Simulation summary

We ran r²SCAN+U on a (01-12)-oriented Ni3O6Si surface [R3, rhombohedral] (remark: may be polar) and found that its surface energy is 1.42 J/m².
We ran r2SCAN on Ag4Mg2Sr [I4/mmm, tetragonal] and found that its computed band gap is 0.00 eV.
We ran r²SCAN+rVV10 on Ag3Ga2InSe6 [I-4, tetragonal] and found that its lattice thermal conductivity along a at 300 K by the Boltzmann equation in r2SCAN is 0.51 W/(m K), its lattice thermal conductivity along b at 300 K by the Boltzmann equation in r2SCAN is 0.51 W/(m K), its lattice thermal conductivity along c at 300 K by the Boltzmann equation in r2SCAN is 0.43 W/(m K), its free path beyond which half of the heat is carried at 300 K by the Boltzmann equation in r2SCAN is 3.0 nm, its mean lattice thermal conductivity with one isotope of each element at 300 K by the Boltzmann equation in r2SCAN is 0.48 W/(m K) and its share of the heat-carrying phonons' scattering that is by four-phonon collisions at 300 K by the Boltzmann equation in r2SCAN is 32.0 %.
When InSbO3 [Pnma] is calculated with DD-r²SCANH with spin-orbit coupling, the computed band gap is 3.49 eV.
We ran PBE0 on CaNb2O6 (calcium metaniobate) [P-3, trigonal] and found that its net magnetic moment is 0.00 μB per atom.
When defect pyrochlore CsO6W2 is calculated with r2SCAN, the width of the hyperbolic range of photon energy is 0.00 eV, the chroma C* is 13, the lightness L* is 40, the redness a* is -2, the yellowness b* is -13 and the least plasma energy over polarisations is 1.02 eV.
We ran r²SCAN, with independent particles on Hf4Sb3Te5 [Pmm2] and found that its film's extinction coefficient k at 365 nm is 2.59 and its film's refractive index n at 365 nm is 3.38.
We ran r²SCANh on Hg8O24Ti7Zr [R3, rhombohedral] (remark: without LO-TO splitting) and found that its highest zone-center phonon frequency is 814 cm⁻¹.
When a (100)-oriented AsGaPd5 surface [P4/mmm, tetragonal] is calculated with r2SCAN, the surface energy is 1.33 J/m².
When AlNbO3 [Pmn21] is calculated with r²SCAN, quasi-harmonic to first order, the mean linear thermal expansion at 300 K by r2SCAN is 2.0 10⁻⁶/K, the mean linear thermal expansion from 300 to 1000 K by r2SCAN is 3.5 10⁻⁶/K, the mean Grüneisen parameter at 300 K by r2SCAN is 0.31 and the thermal pressure coefficient at 300 K by r2SCAN is 0.81 MPa/K.
When inverse trirutile O6V2W is calculated with Boltzmann equation in r²SCAN+U, the share of the lattice thermal conductivity that is tunnelling between modes in r2SCAN+U at 300 K is 6 % and the mean width of the phonons, as a share of their frequency, in r2SCAN+U at 300 K is 1.9 %.
We ran r2SCAN on Ac2AlO6Sc [C2/m, monoclinic] and found that its net magnetic moment is 0.00 μB per atom.
When FeNi5 [Cmmm, orthorhombic] is calculated with r2SCAN, the computed band gap is 0.00 eV.
When NiGeS [P213] (temperature: 600, bands: hse06, carriers: holes, doping: 19) is calculated with r²SCAN's bands fitted to HSE06's (with spin-orbit coupling), the band gap of the bands used, in HSE06 with spin-orbit coupling is 0.22 eV.
We ran r²SCAN+U+rVV10 on F6MoNbO2 [C2, monoclinic] and found that its bulk modulus is 50 GPa.
When a (11-20)-oriented Co3Ge3IrSn3Te6 surface [R-3, rhombohedral] (no spin) is calculated with r2SCAN (remark: may be polar), the surface energy is 0.93 J/m².
We ran a learned potential, harmonic, on a structure that the potential relaxed and DFT didn't on BeTi [Pm-3m, cubic] and found that its lowest optical phonon at Γ (negative if imaginary) by a learned potential is 477 cm⁻¹, its highest phonon at Γ without the LO shift by a learned potential is 477 cm⁻¹, its lowest phonon among the waves that double the cell (negative if imaginary) by a learned potential is 127 cm⁻¹, its most imaginary phonon (negative, or 0 if there is none) by a learned potential is 0 cm⁻¹, its top of the phonon spectrum by a learned potential is 530 cm⁻¹ and its mean phonon frequency by a learned potential is 340 cm⁻¹.
We ran HSEsol on CdZn3Te4 [P-43m] (remark: without LO-TO splitting) and found that its highest zone-center phonon frequency is 179 cm⁻¹.
When As4CdGa4S [R3m, rhombohedral] is calculated with r2SCAN, the net magnetic moment is 0.00 μB per atom.
We ran r2SCAN on ScSeSi [P4/nmm, tetragonal] (spin-orbit: if heavy) and found that its phonon-limited resistivity at 300 K along the best direction in r2SCAN, with any correction for spin-orbit coupling is 16.75 μΩ cm, its ratio of the highest to the lowest resistivity by direction in r2SCAN, with any correction for spin-orbit coupling is 9.97, its phonon-limited resistivity at 77 K by Ziman's formula is 2.54 μΩ cm, its rise of the phonon-limited resistivity with temperature at 300 K in r2SCAN, with any correction for spin-orbit coupling is 0.387 % per K, its Drude lifetime of the electrons at 300 K in r2SCAN, with any correction for spin-orbit coupling is 8.0 fs and its plasma energy in r2SCAN, with any correction for spin-orbit coupling is 5.07 eV.
We ran r2SCAN on a (001)-oriented delta-tungsten trioxide surface and found that its ionization potential is 8.13 eV.
We ran AMSET without the carriers' screening of phonons (r²SCAN's bands fitted to HSE06's, with spin-orbit coupling) on Cu2RbTaTe4 [Ama2, orthorhombic] (temperature: 300, bands: hse06, carriers: electrons, doping: 19) and found that its Seebeck coefficient with 10¹⁹ electrons per cm³ at 300 K by AMSET is -425 μV/K, its peak power factor with electrons at 300 K by AMSET is 5.0 μW/(cm K²), its peak power factor with electrons at 300 K by AMSET along the best axis is 8.1 μW/(cm K²), its ratio of the best axis's peak power factor with electrons at 300 K by AMSET to the worst axis's at that doping is 16.1 and its peak figure of merit with electrons at 300 K for an assumed lattice is 0.12.
We ran r²SCAN+rVV10 on Cs4S2SeTe3 [P1, triclinic] and found that its volume is 38.7 Å³ per atom.
When La2NiP2 [P63/mmc, hexagonal] is calculated with r2SCAN, the shear modulus is 48 GPa and the Young's modulus is 123 GPa.
We ran r²SCAN+rVV10 on TlInS2 (thallium indium disulfide) [C2/c, monoclinic] and found that its density is 5.90 g/cm³, its energy above competing phases is 35 meV/atom and its cohesive energy is 3.47 eV/atom.
When TeO2 (tellurium dioxide) [Pbca, orthorhombic] is calculated with a calculation of effective masses (r²SCAN on HSE06+D3's structure, without spin-orbit coupling), the holes' distance to the next band at their edge is 0.17 eV.
We ran r2SCAN on Hf3Mo4ReTa4 [R3m, rhombohedral] and found that its density is 13.88 g/cm³, its cohesive energy is 6.90 eV/atom and its states at Fermi level is 0.396 per eV per atom.
When GaNO4 [Pca21, orthorhombic] is calculated with r²SCAN+rVV10, the formation energy is -0.97 eV per atom.
We ran r²SCAN with independent particles and r²SCANh's gap, where absorption reaches 1 per μm on Ga2InN3 [Cc, monoclinic] (gap: own, wavelength: 1550, thickness: 500) and found that its photon energy at which absorption reaches 1 per μm is 1.88 eV.
We ran r²SCAN+rVV10 on Li2Ca2GaAlN4 [P21] and found that its net magnetic moment is 0.00 μB per atom.
When PbTiO3 [R-3] is calculated with r²SCANh, the electronic permittivity is 4.64, the lowest optical vibration at Γ is 59 cm⁻¹ and the highest vibration at Γ, with the longitudinal shift is 744 cm⁻¹. When PbTiO3 (P4mm) is measured, the electronic permittivity is 7 (300 K).
When BiO2F [P4/mmm] is calculated with r2SCAN, the formation energy is -0.98 eV per atom.